DFT results

We ran r²SCAN ΔSCF on substitutional scandium on the titanium site in rutile TiO2 [P42/mnm] (charge -1, atom: Ti with 6 O at 1.90 to 2.00 Å, 3.0 Å from the defect) (remark: such values missed their lab check, which had only other elements) and found that its core-level Ti 2p binding-energy shift (relative to the perfect crystal) is -0.15 eV, its initial-state part of the Ti 2p shift (relative to the perfect crystal) is -0.19 eV and its final-state (screening) part of the Ti 2p shift (relative to the perfect crystal) is 0.04 eV.